DFT results

Q: What does r²SCAN, from the Fermi surface give for Y2TiAl3 (R-3m, no. 166)?
A: The mean intraband plasma frequency is 1.55 eV.

Task: estimate the r²SCAN, from the Fermi surface result for Pt2Si (P-62m, no. 189).
Answer: mean intraband plasma frequency 3.95 eV

Task: estimate the r²SCAN, from the Fermi surface result for CaIrB (Cmce, no. 64).
Answer: mean intraband plasma frequency 2.93 eV

Task: estimate the r²SCAN, from the Fermi surface result for IrAl3 (P63/mmc, no. 194).
Answer: mean intraband plasma frequency 3.45 eV

Task: estimate the r²SCAN, from the Fermi surface result for BaCo2Ge2 (I4/mmm, no. 139).
Answer: mean intraband plasma frequency 2.39 eV

Q: What does r²SCAN+rVV10, from the Fermi surface give for CaRu2As2 (I4/mmm, no. 139)?
A: The mean intraband plasma frequency is 3.89 eV.

Task: estimate the r²SCAN+rVV10, from the Fermi surface result for Ag4Au4Sn (I4/mmm).
Answer: mean intraband plasma frequency 7.03 eV

Q: What does r²SCAN, from the Fermi surface give for Ca2AgGa7 (P-4m2)?
A: The mean intraband plasma frequency is 4.77 eV.

Q: What does r²SCAN+rVV10, from the Fermi surface give for MgPdAl (Imma)?
A: The mean intraband plasma frequency is 5.37 eV.

Task: estimate the r²SCAN+rVV10, from the Fermi surface result for IrBi2 (P21/c).
Answer: mean intraband plasma frequency 1.13 eV

Task: estimate the r²SCAN, from the Fermi surface result for T2-phase Ta5GeB2.
Answer: mean intraband plasma frequency 3.55 eV

Q: What does r²SCAN+rVV10, from the Fermi surface give for PdSnAs (P21/c, no. 14)?
A: The mean intraband plasma frequency is 2.69 eV.

Q: What does r²SCAN+rVV10, from the Fermi surface give for Nb3S2 (Pnma)?
A: The mean intraband plasma frequency is 2.48 eV.

Q: What does r²SCAN, from the Fermi surface give for Sc2CSb (P63/mmc, no. 194)?
A: The mean intraband plasma frequency is 4.52 eV.

Task: estimate the r²SCAN, from the Fermi surface result for HfNb2P (I-4, no. 82).
Answer: mean intraband plasma frequency 1.87 eV

Q: What does r²SCAN+rVV10, from the Fermi surface give for NbAu3 (P4/mmm, no. 123)?
A: The mean intraband plasma frequency is 6.43 eV.

Q: What does r²SCAN+rVV10, from the Fermi surface give for Sc5Bi4Te (I4/m, no. 87)?
A: The mean intraband plasma frequency is 3.02 eV.

Q: What does r²SCAN+rVV10, from the Fermi surface give for B1 YP?
A: The mean intraband plasma frequency is 1.81 eV.

Q: What does r²SCAN, from the Fermi surface give for SrRh4Si3 (P21/m)?
A: The mean intraband plasma frequency is 3.03 eV.

Task: estimate the r²SCAN, from the Fermi surface result for YPd5Al2 (I4/mmm, no. 139).
Answer: mean intraband plasma frequency 4.09 eV

Task: estimate the r²SCAN, from the Fermi surface result for Ni4Be3Si (R-3m, no. 166).
Answer: mean intraband plasma frequency 5.86 eV

Q: What does r²SCAN, from the Fermi surface give for Zr2InC MAX phase?
A: The mean intraband plasma frequency is 3.83 eV.

Q: What does r²SCAN, from the Fermi surface give for beta-NiAl?
A: The mean intraband plasma frequency is 7.34 eV.

Task: estimate the r²SCAN, from the Fermi surface result for Y4Pd3Ga (Pmm2, no. 25).
Answer: mean intraband plasma frequency 3.22 eV